DFT results

Q: What does PBE0-D3(BJ) give for the gas-phase reaction Mg(dmp)2 → Mg(dmp) + dmp (dmp: 3-dimethylaminopropyl)?
A: The R(Mg-C_LG) in the reactant, LG = leaving group is 2.147 angstrom, the R(Mg-N_LG) in the reactant, LG = leaving group is 2.266 angstrom, the sum of Wiberg-Mayer bond orders to the leaving ligand is 0.46, the Bader charge of the leaving ligand in the reactant is -0.81 e and the D_e to unrelaxed fragments is 366 kJ/mol.